Relaxed structures from a DFT study of the ligand transfer F* + AlCl3 → Cl* + AlFCl2, which hands Cl to a top Ga atom (originally bonded to 5 F) on GaF3(01-12) at its fivefold site

They can include metastable forms and reference structures, such as a clean host or a free molecule. Learned potentials proposed many of the starting structures, and made any amorphous part.

A slab (AlCl3F144Ga48), relaxed in r2SCAN+rVV10 with the first 56 atoms held:
196
Lattice="14.2072 0 0 0.9766 14.1736 0 0 0 27.5" pbc="T T F"
F 6.819 0.623 6
F 13.922 0.623 6
F 3.511 4.167 6.001
F 10.614 4.166 6
F 7.306 7.71 6
F 14.411 7.71 6
F 3.999 11.253 6
F 11.103 11.253 6
F 2.131 0.551 7.268
F 9.235 0.551 7.268
F 4.355 1.89 7.332
F 11.459 1.89 7.331
F 5.927 4.095 7.269
F 13.031 4.095 7.268
F 1.047 5.433 7.332
F 8.151 5.433 7.331
F 2.62 7.638 7.269
F 9.723 7.638 7.268
F 4.843 8.977 7.332
F 11.947 8.977 7.331
F 6.415 11.182 7.269
F 13.519 11.181 7.269
F 1.536 12.52 7.332
F 8.639 12.52 7.331
Ga 0.254 0.226 7.605
Ga 7.357 0.226 7.605
Ga 4.05 3.77 7.606
Ga 11.153 3.77 7.605
Ga 0.742 7.313 7.606
Ga 7.846 7.313 7.605
Ga 4.538 10.857 7.605
Ga 11.642 10.857 7.605
Ga 3.792 0.278 8.02
Ga 10.896 0.278 8.02
Ga 0.484 3.821 8.02
Ga 7.588 3.821 8.02
Ga 4.28 7.365 8.02
Ga 11.384 7.365 8.02
Ga 0.973 10.908 8.02
Ga 8.076 10.908 8.02
F 7.137 2.047 8.249
F 14.241 2.047 8.249
F 2.252 3.317 8.225
F 9.355 3.317 8.225
F 3.829 5.591 8.25
F 10.933 5.591 8.249
F 6.048 6.86 8.226
F 13.151 6.86 8.225
F 7.626 9.134 8.249
F 14.729 9.134 8.25
F 2.74 10.403 8.225
F 9.844 10.403 8.225
F 4.318 12.678 8.249
F 11.421 12.678 8.249
F 6.536 13.947 8.225
F 13.639 13.947 8.225
F 4.576 3.441 9.464
F 11.669 3.452 9.466
F 1.251 6.991 9.48
F 8.359 6.999 9.467
F 5.062 10.532 9.461
F 12.134 10.57 9.51
F 1.742 14.067 9.466
F 8.85 14.088 9.467
F 3.405 0.876 9.708
F 10.519 0.872 9.711
F 7.218 4.43 9.709
F 14.325 4.397 9.716
F 3.945 7.969 9.713
F 11.028 7.984 9.7
F 7.711 11.525 9.705
F 14.787 11.506 9.702
F 5.748 0.89 10.844
F 2.944 11.503 10.824
F 12.867 0.883 10.87
F 1.006 2.204 10.898
F 8.112 2.256 10.875
F 2.468 4.395 10.861
F 9.567 4.447 10.87
F 4.856 5.77 10.869
F 11.93 5.783 10.869
F 6.284 8.001 10.907
F 1.521 9.303 10.882
F 8.602 9.344 10.871
F 10.06 11.543 10.938
F 5.285 12.865 10.88
F 12.393 12.871 10.94
F 13.384 7.954 10.956
Ga 0.453 0.436 11.226
Ga 7.554 0.484 11.218
Ga 4.275 4.005 11.217
Ga 11.372 4.016 11.223
Ga 8.078 7.564 11.23
Ga 4.739 11.086 11.213
Ga 1.001 7.51 11.263
Ga 11.86 11.098 11.314
Ga 1.203 11.076 11.442
Ga 4.013 0.466 11.475
Ga 11.109 0.484 11.483
Ga 0.723 3.979 11.485
Ga 7.823 4.032 11.477
Ga 4.544 7.544 11.484
Ga 11.616 7.561 11.453
Ga 8.297 11.123 11.471
F 2.208 0.025 11.818
F 9.295 0.07 11.832
F 3.736 2.292 11.844
F 10.812 2.319 11.825
F 6.021 3.59 11.832
F 13.113 3.568 11.82
F 0.434 5.789 11.846
F 7.519 5.857 11.845
F 2.77 7.048 11.779
F 9.811 7.109 11.775
F 4.214 9.374 11.842
F 11.299 9.373 11.84
F 13.63 10.64 11.841
F 6.483 10.683 11.811
F 0.906 12.904 11.834
F 7.983 12.954 11.828
F 0.089 0.985 13.04
F 7.139 1.144 12.975
F 3.909 4.638 12.989
F 11.016 4.663 13.004
F 0.807 8.052 13.026
F 7.87 8.196 13.043
F 4.332 11.726 12.985
F 11.604 11.646 13.123
F 4.532 0.115 13.243
F 11.656 0.211 13.228
F 1.27 3.57 13.229
F 8.364 3.696 13.239
F 5.116 7.212 13.235
F 8.79 10.799 13.222
F 1.792 10.871 13.204
F 11.891 7.202 13.256
F 2.395 0.878 14.428
F 9.498 1.155 14.368
F 13.402 4.508 14.391
F 1.709 5.845 14.403
F 8.731 6.02 14.418
F 3.047 8.148 14.426
F 6.687 11.705 14.373
F 4.817 2.423 14.475
F 11.939 2.478 14.478
F 6.27 4.56 14.464
F 5.344 9.542 14.467
F 12.277 9.485 14.482
F 9.05 13.145 14.475
F 13.874 11.762 14.561
Ga 7.717 0.767 14.669
Ga 4.465 4.23 14.683
Ga 11.604 4.283 14.694
Ga 4.903 11.309 14.67
Ga 0.593 0.659 14.763
Ga 1.302 7.619 14.834
Ga 8.328 7.787 14.773
F 13.728 7.031 14.917
F 14.837 9.438 14.993
Ga 1.386 11.171 15.046
Ga 12.031 11.344 14.951
F 1.92 13.003 15.037
Ga 4.22 0.655 15.086
Ga 11.27 0.761 15.065
Ga 0.999 4.18 15.062
Ga 8.092 4.265 15.077
Ga 12.028 7.73 15.098
Ga 4.812 7.755 15.09
Ga 8.456 11.373 15.061
F 10.148 8.047 15.222
F 10.246 10.895 15.304
F 11.684 13.157 15.279
F 6.08 0.302 15.395
F 13.124 0.294 15.426
F 2.845 3.736 15.408
F 9.951 3.862 15.383
F 4.32 5.911 15.441
F 6.663 7.289 15.366
F 8.032 9.487 15.394
F 3.228 10.815 15.372
F 0.532 2.341 15.482
F 7.592 2.432 15.466
F 4.751 12.956 15.461
F 11.536 5.926 15.582
F 0.567 4.763 16.645
F 3.793 1.205 16.68
F 10.895 1.328 16.672
F 7.776 4.911 16.662
F 4.552 8.355 16.703
F 8.025 11.892 16.668
F 12.755 8.368 16.764
F 1.03 10.803 16.882
Cl 1.46 7.773 17.086
Cl 12.463 11.13 17.173
Al 14.076 9.466 17.429
Cl 14.084 9.4 19.513

A slab (AlCl3F144Ga48), relaxed in r2SCAN+rVV10 with the first 56 atoms held:
196
Lattice="14.2072 0 0 0.9766 14.1736 0 0 0 27.5" pbc="T T F"
F 6.819 0.623 6
F 13.922 0.623 6
F 3.511 4.167 6.001
F 10.614 4.166 6
F 7.306 7.71 6
F 14.411 7.71 6
F 3.999 11.253 6
F 11.103 11.253 6
F 2.131 0.551 7.268
F 9.235 0.551 7.268
F 4.355 1.89 7.332
F 11.459 1.89 7.331
F 5.927 4.095 7.269
F 13.031 4.095 7.268
F 1.047 5.433 7.332
F 8.151 5.433 7.331
F 2.62 7.638 7.269
F 9.723 7.638 7.268
F 4.843 8.977 7.332
F 11.947 8.977 7.331
F 6.415 11.182 7.269
F 13.519 11.181 7.269
F 1.536 12.52 7.332
F 8.639 12.52 7.331
Ga 0.254 0.226 7.605
Ga 7.357 0.226 7.605
Ga 4.05 3.77 7.606
Ga 11.153 3.77 7.605
Ga 0.742 7.313 7.606
Ga 7.846 7.313 7.605
Ga 4.538 10.857 7.605
Ga 11.642 10.857 7.605
Ga 3.792 0.278 8.02
Ga 10.896 0.278 8.02
Ga 0.484 3.821 8.02
Ga 7.588 3.821 8.02
Ga 4.28 7.365 8.02
Ga 11.384 7.365 8.02
Ga 0.973 10.908 8.02
Ga 8.076 10.908 8.02
F 7.137 2.047 8.249
F 14.241 2.047 8.249
F 2.252 3.317 8.225
F 9.355 3.317 8.225
F 3.829 5.591 8.25
F 10.933 5.591 8.249
F 6.048 6.86 8.226
F 13.151 6.86 8.225
F 7.626 9.134 8.249
F 14.729 9.134 8.25
F 2.74 10.403 8.225
F 9.844 10.403 8.225
F 4.318 12.678 8.249
F 11.421 12.678 8.249
F 6.536 13.947 8.225
F 13.639 13.947 8.225
F 11.672 3.432 9.458
F 4.572 3.452 9.468
F 1.244 7.008 9.493
F 8.363 6.99 9.466
F 5.074 10.532 9.459
F 12.131 10.557 9.508
F 1.756 14.082 9.46
F 8.852 14.08 9.468
F 3.421 0.884 9.709
F 10.519 0.858 9.716
F 7.211 4.424 9.709
F 14.32 4.421 9.709
F 3.928 7.963 9.716
F 10.987 7.994 9.687
F 7.729 11.512 9.715
F 14.795 11.516 9.699
F 11.898 5.771 10.823
F 2.962 11.525 10.814
F 5.768 0.893 10.863
F 12.865 0.887 10.851
F 1.016 2.247 10.866
F 8.115 2.244 10.874
F 2.466 4.432 10.863
F 9.561 4.426 10.857
F 4.834 5.786 10.887
F 6.267 7.985 10.89
F 13.369 7.963 10.907
F 1.517 9.318 10.883
F 8.607 9.328 10.881
F 10.07 11.52 10.945
F 5.304 12.88 10.866
F 12.395 12.852 10.94
Ga 0.464 0.472 11.211
Ga 7.57 0.466 11.222
Ga 4.267 4.015 11.222
Ga 11.366 3.997 11.206
Ga 8.062 7.553 11.22
Ga 4.755 11.101 11.207
Ga 0.977 7.551 11.283
Ga 11.87 11.078 11.315
Ga 11.605 7.547 11.406
Ga 1.217 11.106 11.443
Ga 4.024 0.476 11.479
Ga 11.127 0.462 11.486
Ga 0.721 4.014 11.48
Ga 7.817 4.016 11.474
Ga 4.522 7.56 11.494
Ga 8.313 11.105 11.491
F 2.215 0.061 11.823
F 9.313 0.056 11.839
F 3.733 2.306 11.84
F 10.829 2.295 11.833
F 6.014 3.595 11.834
F 13.113 3.593 11.819
F 7.523 5.845 11.84
F 2.738 7.102 11.827
F 9.802 7.127 11.809
F 4.225 9.392 11.841
F 13.637 10.638 11.819
F 6.504 10.68 11.819
F 0.906 12.938 11.807
F 8.007 12.935 11.847
F 0.418 5.828 11.85
F 11.315 9.346 11.856
F 0.096 1.132 12.971
F 7.203 1.112 12.991
F 3.904 4.647 12.999
F 10.995 4.627 12.979
F 7.761 8.187 13.017
F 4.408 11.743 12.972
F 0.704 8.109 13.069
F 11.58 11.59 13.133
F 4.561 0.14 13.237
F 11.669 0.125 13.234
F 1.265 3.683 13.239
F 8.353 3.675 13.233
F 12.017 7.108 13.163
F 1.821 10.82 13.162
F 8.836 10.751 13.246
F 5.061 7.236 13.259
F 11.979 2.398 14.43
F 13.365 4.544 14.428
F 8.653 5.989 14.433
F 6.763 11.673 14.439
F 13.879 11.721 14.385
F 2.073 13.12 14.35
F 9.577 1.041 14.463
F 2.485 1.062 14.459
F 4.854 2.446 14.487
F 6.27 4.568 14.487
F 1.612 5.973 14.549
F 2.983 8.159 14.512
F 12.366 9.385 14.521
F 5.378 9.522 14.51
F 9.135 13.076 14.484
Ga 0.68 0.719 14.657
Ga 7.78 0.7 14.678
Ga 4.459 4.24 14.692
Ga 11.581 4.173 14.652
Ga 8.223 7.759 14.727
Ga 4.968 11.324 14.664
Ga 1.208 7.782 14.883
F 10.073 8.062 14.879
Ga 12.148 11.25 14.915
Ga 11.882 7.62 14.966
Ga 1.479 11.389 14.986
Ga 11.388 0.65 15.087
Ga 4.276 0.676 15.098
Ga 0.975 4.234 15.095
Ga 8.079 4.214 15.083
F 13.659 7.149 15.093
Ga 4.757 7.773 15.124
Ga 8.561 11.314 15.089
F 0.849 9.6 15.175
F 9.936 3.754 15.348
F 3.317 10.853 15.307
F 13.258 0.226 15.359
F 6.135 0.251 15.373
F 0.508 2.381 15.428
F 7.616 2.378 15.445
F 2.823 3.78 15.404
F 6.603 7.288 15.42
F 8.059 9.452 15.425
F 10.379 10.834 15.382
F 4.792 12.998 15.426
F 11.852 13.028 15.424
F 4.304 5.915 15.451
F 11.395 5.853 15.458
F 1.308 11.997 16.614
F 3.933 1.229 16.711
F 11.08 1.278 16.683
F 0.527 4.754 16.699
F 7.803 4.837 16.686
F 4.437 8.313 16.749
F 8.183 11.849 16.704
F 12.059 7.998 16.843
Cl 12.869 10.83 17.187
Cl 1.071 7.862 17.329
Al 13.309 8.759 17.804
Cl 12.975 8.539 19.826

A slab (AlCl3F144Ga48), relaxed in r2SCAN+rVV10 with the first 56 atoms held:
196
Lattice="14.2072 0 0 0.9766 14.1736 0 0 0 27.5" pbc="T T F"
F 6.819 0.623 6
F 13.922 0.623 6
F 3.511 4.167 6.001
F 10.614 4.166 6
F 7.306 7.71 6
F 14.411 7.71 6
F 3.999 11.253 6
F 11.103 11.253 6
F 2.131 0.551 7.268
F 9.235 0.551 7.268
F 4.355 1.89 7.332
F 11.459 1.89 7.331
F 5.927 4.095 7.269
F 13.031 4.095 7.268
F 1.047 5.433 7.332
F 8.151 5.433 7.331
F 2.62 7.638 7.269
F 9.723 7.638 7.268
F 4.843 8.977 7.332
F 11.947 8.977 7.331
F 6.415 11.182 7.269
F 13.519 11.181 7.269
F 1.536 12.52 7.332
F 8.639 12.52 7.331
Ga 0.254 0.226 7.605
Ga 7.357 0.226 7.605
Ga 4.05 3.77 7.606
Ga 11.153 3.77 7.605
Ga 0.742 7.313 7.606
Ga 7.846 7.313 7.605
Ga 4.538 10.857 7.605
Ga 11.642 10.857 7.605
Ga 3.792 0.278 8.02
Ga 10.896 0.278 8.02
Ga 0.484 3.821 8.02
Ga 7.588 3.821 8.02
Ga 4.28 7.365 8.02
Ga 11.384 7.365 8.02
Ga 0.973 10.908 8.02
Ga 8.076 10.908 8.02
F 7.137 2.047 8.249
F 14.241 2.047 8.249
F 2.252 3.317 8.225
F 9.355 3.317 8.225
F 3.829 5.591 8.25
F 10.933 5.591 8.249
F 6.048 6.86 8.226
F 13.151 6.86 8.225
F 7.626 9.134 8.249
F 14.729 9.134 8.25
F 2.74 10.403 8.225
F 9.844 10.403 8.225
F 4.318 12.678 8.249
F 11.421 12.678 8.249
F 6.536 13.947 8.225
F 13.639 13.947 8.225
F 11.669 3.446 9.459
F 4.546 3.465 9.495
F 1.241 7.024 9.51
F 8.389 6.986 9.451
F 5.062 10.533 9.465
F 12.162 10.537 9.468
F 1.751 14.065 9.46
F 8.849 14.079 9.469
F 3.423 0.86 9.717
F 10.515 0.875 9.709
F 7.215 4.428 9.706
F 14.323 4.434 9.702
F 3.877 7.999 9.685
F 11.04 7.97 9.715
F 7.697 11.514 9.708
F 14.812 11.489 9.718
F 1.008 2.23 10.843
F 9.557 4.434 10.848
F 6.273 7.985 10.783
F 5.765 0.876 10.874
F 12.865 0.877 10.852
F 8.124 2.242 10.878
F 2.47 4.432 10.906
F 4.82 5.775 10.881
F 11.913 5.788 10.873
F 1.511 9.318 10.937
F 8.613 9.338 10.858
F 2.953 11.51 10.87
F 10.051 11.521 10.857
F 5.302 12.864 10.899
F 12.396 12.872 10.88
F 13.385 7.991 10.95
Ga 0.465 0.461 11.208
Ga 7.571 0.471 11.223
Ga 11.36 4.012 11.211
Ga 8.069 7.56 11.192
Ga 4.755 11.094 11.217
Ga 11.855 11.096 11.222
Ga 4.266 4.001 11.288
Ga 0.977 7.543 11.318
Ga 4.526 7.563 11.393
Ga 4.021 0.466 11.496
Ga 11.124 0.474 11.479
Ga 0.71 4.004 11.458
Ga 7.82 4.021 11.474
Ga 11.629 7.56 11.49
Ga 1.204 11.096 11.493
Ga 8.311 11.108 11.473
F 2.211 0.038 11.829
F 9.315 0.05 11.831
F 10.824 2.301 11.833
F 6.032 3.57 11.818
F 13.103 3.574 11.79
F 0.415 5.822 11.846
F 7.527 5.859 11.825
F 2.758 7.117 11.837
F 9.81 7.144 11.816
F 4.242 9.383 11.837
F 11.313 9.391 11.843
F 6.504 10.674 11.827
F 13.599 10.685 11.841
F 0.906 12.925 11.83
F 8.016 12.931 11.844
F 3.719 2.277 11.854
F 0.09 1.081 12.973
F 7.198 1.101 12.998
F 10.966 4.64 12.973
F 7.705 8.217 12.958
F 4.382 11.698 13.01
F 11.472 11.734 12.99
F 3.991 4.55 13.081
F 5.183 7.306 13.114
F 0.741 8.111 13.128
F 11.648 0.137 13.239
F 1.218 3.604 13.192
F 8.33 3.69 13.24
F 12.159 7.207 13.239
F 1.754 10.784 13.246
F 8.84 10.769 13.236
F 4.545 0.12 13.262
F 13.332 4.58 14.323
F 1.517 5.929 14.398
F 8.677 5.994 14.439
F 10.102 8.136 14.407
F 6.741 11.665 14.418
F 2.463 1.011 14.484
F 9.561 1.031 14.463
F 4.871 2.436 14.512
F 11.944 2.439 14.494
F 6.256 4.619 14.523
F 3.067 8.272 14.52
F 12.44 9.538 14.486
F 13.846 11.677 14.451
F 2.039 13.06 14.468
F 9.117 13.079 14.513
Ga 8.32 7.785 14.627
Ga 0.653 0.675 14.667
Ga 7.762 0.715 14.694
Ga 11.553 4.241 14.662
Ga 12.047 11.327 14.679
Ga 4.946 11.403 14.713
F 5.378 9.567 14.754
Ga 4.465 4.214 14.903
Ga 1.266 7.708 14.912
Ga 4.84 7.781 14.894
Ga 0.893 4.197 15.012
Ga 4.27 0.718 15.119
Ga 11.369 0.674 15.101
Ga 8.061 4.241 15.096
F 4.103 6.077 15.099
Ga 11.892 7.758 15.093
Ga 1.431 11.309 15.092
Ga 8.549 11.308 15.088
F 2.71 3.742 15.291
F 6.635 7.314 15.281
F 13.214 0.205 15.358
F 6.127 0.255 15.4
F 0.444 2.339 15.391
F 9.911 3.779 15.353
F 11.402 5.905 15.434
F 13.702 7.315 15.372
F 8.112 9.434 15.415
F 0.979 9.49 15.418
F 3.32 10.909 15.411
F 10.395 10.883 15.379
F 11.875 12.997 15.436
F 7.602 2.395 15.452
F 4.808 13.042 15.505
F 0.41 4.651 16.626
F 11.003 1.218 16.712
F 3.925 1.283 16.732
F 7.803 4.868 16.703
F 11.471 8.321 16.687
F 8.111 11.808 16.696
F 1.112 11.891 16.702
F 4.7 7.797 16.809
Cl 1.847 7.135 17.19
Cl 4.671 4.515 17.303
Al 3.895 6.548 17.744
Cl 4.17 6.855 19.767

A slab (AlCl3F144Ga48), relaxed in r2SCAN+rVV10 with the first 56 atoms held:
196
Lattice="14.2072 0 0 0.9766 14.1736 0 0 0 27.5" pbc="T T F"
F 6.819 0.623 6
F 13.922 0.623 6
F 3.511 4.167 6.001
F 10.614 4.166 6
F 7.306 7.71 6
F 14.411 7.71 6
F 3.999 11.253 6
F 11.103 11.253 6
F 2.131 0.551 7.268
F 9.235 0.551 7.268
F 4.355 1.89 7.332
F 11.459 1.89 7.331
F 5.927 4.095 7.269
F 13.031 4.095 7.268
F 1.047 5.433 7.332
F 8.151 5.433 7.331
F 2.62 7.638 7.269
F 9.723 7.638 7.268
F 4.843 8.977 7.332
F 11.947 8.977 7.331
F 6.415 11.182 7.269
F 13.519 11.181 7.269
F 1.536 12.52 7.332
F 8.639 12.52 7.331
Ga 0.254 0.226 7.605
Ga 7.357 0.226 7.605
Ga 4.05 3.77 7.606
Ga 11.153 3.77 7.605
Ga 0.742 7.313 7.606
Ga 7.846 7.313 7.605
Ga 4.538 10.857 7.605
Ga 11.642 10.857 7.605
Ga 3.792 0.278 8.02
Ga 10.896 0.278 8.02
Ga 0.484 3.821 8.02
Ga 7.588 3.821 8.02
Ga 4.28 7.365 8.02
Ga 11.384 7.365 8.02
Ga 0.973 10.908 8.02
Ga 8.076 10.908 8.02
F 7.137 2.047 8.249
F 14.241 2.047 8.249
F 2.252 3.317 8.225
F 9.355 3.317 8.225
F 3.829 5.591 8.25
F 10.933 5.591 8.249
F 6.048 6.86 8.226
F 13.151 6.86 8.225
F 7.626 9.134 8.249
F 14.729 9.134 8.25
F 2.74 10.403 8.225
F 9.844 10.403 8.225
F 4.318 12.678 8.249
F 11.421 12.678 8.249
F 6.536 13.947 8.225
F 13.639 13.947 8.225
F 4.568 3.448 9.468
F 11.674 3.444 9.463
F 1.268 6.982 9.46
F 8.363 6.991 9.465
F 5.068 10.534 9.462
F 12.142 10.56 9.497
F 1.756 14.075 9.465
F 8.853 14.081 9.468
F 3.418 0.878 9.711
F 10.525 0.867 9.714
F 7.213 4.42 9.71
F 14.327 4.409 9.718
F 3.908 7.966 9.71
F 11.011 7.961 9.709
F 7.72 11.51 9.714
F 14.796 11.537 9.693
F 1.516 9.322 10.836
F 2.962 11.521 10.823
F 5.767 0.889 10.86
F 12.878 0.877 10.858
F 1.016 2.237 10.893
F 8.115 2.243 10.878
F 2.459 4.426 10.873
F 9.563 4.43 10.858
F 4.808 5.789 10.876
F 11.916 5.778 10.862
F 6.254 7.974 10.862
F 13.364 7.966 10.854
F 8.604 9.33 10.876
F 10.067 11.528 10.924
F 5.301 12.874 10.879
F 12.409 12.865 10.921
Ga 0.471 0.461 11.216
Ga 7.572 0.466 11.223
Ga 4.265 4.011 11.219
Ga 11.367 4.008 11.216
Ga 0.958 7.551 11.209
Ga 8.062 7.555 11.219
Ga 4.759 11.098 11.214
Ga 11.868 11.09 11.294
Ga 1.216 11.097 11.424
Ga 4.028 0.475 11.48
Ga 11.129 0.47 11.485
Ga 0.718 4.013 11.501
Ga 7.822 4.017 11.481
Ga 11.619 7.549 11.476
Ga 4.514 7.562 11.48
Ga 8.315 11.104 11.488
F 2.22 0.047 11.827
F 9.318 0.054 11.834
F 3.733 2.301 11.844
F 10.832 2.301 11.829
F 6.011 3.596 11.827
F 13.114 3.592 11.831
F 0.425 5.845 11.838
F 7.522 5.844 11.837
F 2.706 7.143 11.828
F 9.806 7.126 11.818
F 4.217 9.393 11.836
F 11.319 9.366 11.84
F 13.644 10.648 11.811
F 6.499 10.683 11.824
F 0.94 12.917 11.848
F 8.006 12.935 11.84
F 0.098 1.075 12.996
F 7.192 1.106 12.989
F 11.001 4.643 12.985
F 3.901 4.651 12.988
F 0.608 8.199 12.977
F 7.683 8.184 12.986
F 4.374 11.732 12.991
F 11.596 11.664 13.088
F 4.557 0.127 13.24
F 11.689 0.173 13.232
F 8.356 3.679 13.238
F 5.032 7.229 13.245
F 12.162 7.177 13.22
F 1.83 10.745 13.159
F 8.834 10.757 13.239
F 1.236 3.673 13.26
F 2.46 1.001 14.437
F 9.567 1.058 14.433
F 6.27 4.571 14.449
F 1.547 5.972 14.436
F 10.061 8.11 14.412
F 12.456 9.483 14.384
F 6.759 11.653 14.434
F 13.948 11.696 14.398
F 4.856 2.436 14.476
F 11.971 2.456 14.473
F 13.383 4.577 14.464
F 8.649 5.984 14.482
F 2.95 8.111 14.495
F 5.31 9.534 14.485
F 9.126 13.082 14.482
F 2.038 13.061 14.62
Ga 0.661 0.72 14.691
Ga 7.773 0.701 14.679
Ga 4.474 4.237 14.675
Ga 11.573 4.248 14.68
Ga 1.154 7.762 14.669
Ga 8.267 7.784 14.676
Ga 4.968 11.33 14.676
Ga 12.131 11.269 14.862
Ga 1.48 11.275 14.952
Ga 4.275 0.678 15.092
Ga 11.363 0.696 15.085
Ga 8.074 4.221 15.099
Ga 4.767 7.753 15.112
Ga 11.863 7.781 15.063
Ga 8.57 11.306 15.096
Ga 0.965 4.245 15.151
F 2.829 3.768 15.348
F 13.239 0.246 15.395
F 6.122 0.253 15.378
F 7.608 2.374 15.438
F 9.928 3.792 15.372
F 4.301 5.908 15.443
F 11.418 5.923 15.426
F 6.616 7.324 15.364
F 13.727 7.345 15.368
F 8.091 9.449 15.434
F 0.984 9.492 15.356
F 3.285 10.901 15.385
F 10.385 10.856 15.355
F 4.798 12.992 15.444
F 11.884 13.052 15.367
F 0.513 2.379 15.454
F 12.772 10.908 16.622
F 3.869 1.231 16.69
F 11.032 1.285 16.687
F 7.704 4.785 16.702
F 4.422 8.346 16.71
F 11.48 8.318 16.673
F 1.058 11.693 16.736
F 8.157 11.868 16.691
Cl 0.607 4.916 17.145
Al 13.999 11.098 17.854
Cl 14.584 9.221 18.531
Cl 13.513 12.691 19.083

A slab (AlCl3F144Ga48), relaxed in r2SCAN+rVV10 with the first 56 atoms held:
196
Lattice="14.2072 0 0 0.9766 14.1736 0 0 0 27.5" pbc="T T F"
F 6.819 0.623 6
F 13.922 0.623 6
F 3.511 4.167 6.001
F 10.614 4.166 6
F 7.306 7.71 6
F 14.411 7.71 6
F 3.999 11.253 6
F 11.103 11.253 6
F 2.131 0.551 7.268
F 9.235 0.551 7.268
F 4.355 1.89 7.332
F 11.459 1.89 7.331
F 5.927 4.095 7.269
F 13.031 4.095 7.268
F 1.047 5.433 7.332
F 8.151 5.433 7.331
F 2.62 7.638 7.269
F 9.723 7.638 7.268
F 4.843 8.977 7.332
F 11.947 8.977 7.331
F 6.415 11.182 7.269
F 13.519 11.181 7.269
F 1.536 12.52 7.332
F 8.639 12.52 7.331
Ga 0.254 0.226 7.605
Ga 7.357 0.226 7.605
Ga 4.05 3.77 7.606
Ga 11.153 3.77 7.605
Ga 0.742 7.313 7.606
Ga 7.846 7.313 7.605
Ga 4.538 10.857 7.605
Ga 11.642 10.857 7.605
Ga 3.792 0.278 8.02
Ga 10.896 0.278 8.02
Ga 0.484 3.821 8.02
Ga 7.588 3.821 8.02
Ga 4.28 7.365 8.02
Ga 11.384 7.365 8.02
Ga 0.973 10.908 8.02
Ga 8.076 10.908 8.02
F 7.137 2.047 8.249
F 14.241 2.047 8.249
F 2.252 3.317 8.225
F 9.355 3.317 8.225
F 3.829 5.591 8.25
F 10.933 5.591 8.249
F 6.048 6.86 8.226
F 13.151 6.86 8.225
F 7.626 9.134 8.249
F 14.729 9.134 8.25
F 2.74 10.403 8.225
F 9.844 10.403 8.225
F 4.318 12.678 8.249
F 11.421 12.678 8.249
F 6.536 13.947 8.225
F 13.639 13.947 8.225
F 11.666 3.448 9.462
F 4.548 3.462 9.492
F 1.246 7.018 9.499
F 8.388 6.988 9.454
F 5.063 10.535 9.465
F 12.161 10.536 9.469
F 1.751 14.064 9.459
F 8.85 14.08 9.469
F 3.423 0.861 9.716
F 10.514 0.874 9.71
F 7.22 4.427 9.708
F 14.322 4.425 9.706
F 3.878 8.002 9.683
F 11.037 7.967 9.716
F 7.699 11.512 9.71
F 14.812 11.49 9.718
F 1.005 2.229 10.849
F 6.276 7.988 10.782
F 5.766 0.877 10.874
F 12.864 0.876 10.851
F 8.128 2.243 10.884
F 2.466 4.428 10.911
F 9.558 4.437 10.86
F 4.819 5.777 10.87
F 11.911 5.789 10.879
F 13.38 7.991 10.934
F 1.512 9.319 10.924
F 8.614 9.338 10.865
F 2.954 11.51 10.871
F 10.053 11.521 10.862
F 5.304 12.866 10.897
F 12.396 12.871 10.881
Ga 0.465 0.459 11.206
Ga 7.571 0.472 11.223
Ga 11.36 4.012 11.215
Ga 8.07 7.56 11.198
Ga 4.756 11.096 11.217
Ga 11.857 11.095 11.224
Ga 4.267 4.001 11.28
Ga 0.974 7.543 11.296
Ga 4.527 7.563 11.391
Ga 4.022 0.467 11.495
Ga 11.123 0.474 11.479
Ga 0.708 4.003 11.469
Ga 7.82 4.022 11.48
Ga 11.63 7.561 11.494
Ga 1.206 11.093 11.492
Ga 8.312 11.108 11.476
F 2.211 0.036 11.827
F 9.315 0.05 11.833
F 10.821 2.301 11.835
F 6.034 3.567 11.814
F 13.097 3.581 11.803
F 0.409 5.828 11.833
F 7.526 5.86 11.83
F 2.754 7.118 11.827
F 9.812 7.145 11.824
F 4.243 9.385 11.833
F 11.315 9.39 11.846
F 6.504 10.677 11.831
F 13.601 10.682 11.84
F 0.908 12.922 11.83
F 8.017 12.932 11.845
F 3.72 2.277 11.852
F 0.085 1.072 12.97
F 7.201 1.102 12.999
F 10.975 4.644 12.985
F 7.71 8.213 12.97
F 4.381 11.705 13.009
F 11.479 11.731 12.994
F 4.004 4.554 13.064
F 5.208 7.311 13.102
F 0.709 8.125 13.097
F 11.644 0.135 13.239
F 1.17 3.611 13.209
F 12.162 7.21 13.247
F 1.751 10.773 13.248
F 8.84 10.77 13.24
F 4.549 0.124 13.261
F 8.321 3.699 13.254
F 13.332 4.574 14.42
F 1.483 5.914 14.368
F 10.095 8.12 14.44
F 3.065 8.294 14.395
F 6.745 11.68 14.423
F 2.463 1 14.474
F 9.561 1.031 14.48
F 4.896 2.442 14.51
F 11.93 2.439 14.482
F 6.247 4.64 14.539
F 8.649 5.997 14.476
F 12.442 9.533 14.487
F 13.852 11.658 14.463
F 2.042 13.047 14.466
F 9.122 13.08 14.507
Ga 8.304 7.791 14.649
Ga 0.656 0.661 14.659
Ga 7.76 0.713 14.695
Ga 11.536 4.237 14.678
F 5.381 9.583 14.74
Ga 12.05 11.323 14.684
Ga 4.949 11.418 14.712
Ga 1.277 7.712 14.849
Ga 4.463 4.222 14.891
Ga 4.819 7.805 14.87
F 4.065 6.095 15.03
Ga 4.273 0.731 15.115
Ga 11.373 0.671 15.101
Ga 0.899 4.197 15.072
Ga 8.045 4.238 15.116
Ga 11.907 7.755 15.104
Ga 1.44 11.294 15.098
Ga 8.552 11.314 15.09
F 2.716 3.684 15.195
F 13.216 0.192 15.349
F 6.604 7.346 15.312
F 6.125 0.252 15.402
F 0.432 2.325 15.384
F 9.899 3.784 15.375
F 11.402 5.908 15.444
F 13.735 7.33 15.388
F 8.107 9.445 15.425
F 1.027 9.465 15.442
F 3.329 10.909 15.414
F 10.398 10.88 15.381
F 11.879 12.996 15.439
F 7.595 2.39 15.456
F 4.808 13.054 15.507
F 2.086 7.164 16.55
F 11.037 1.233 16.713
F 3.915 1.309 16.72
F 7.769 4.836 16.729
F 11.497 8.322 16.7
F 8.129 11.823 16.698
F 1.117 11.882 16.705
F 4.522 7.814 16.765
Cl 0.536 4.694 17.136
Cl 4.482 4.621 17.281
Al 3.452 6.597 17.471
Cl 3.15 6.922 19.483
